Simulation summary

HSE06 hybrid DFT predicts that a sheet of SiAs has a calculated bandgap of 2.4 eV.

rev-vdW-DF2 gives a two-dimensional crystal of rhombohedral GeSe (1 layer) a cleavage energy of 0.5 J/m^2.